Q: What does PBE give for wurtzite cadmium selenide in P6_3mc (-0.5% axial strain in the [0001] direction)?
A: The average transverse strain is 0.152 %.

Task: estimate the PBE result for MoReS3Se in P3m1 (-1.5% biaxial strain in the (0001) plane, other dimensions held).
Answer: D(E) averaged from about 0.2 eV below to about 0.2 eV above E_F 0.342 states/eV per atom

Task: estimate the rev-vdW-DF2 result for CdCl2 (cadmium chloride) in R-3m ([1-100], [0001] shear strain component = +3%).
Answer: softest optical mode frequency at q = 0 (negative if unstable) 124.8 cm-1

Task: estimate the PET-OMat-S (machine-learned potential) result for BiSbSeTe2 in Cm.
Answer: average volume per atom 34.5 A^3/atom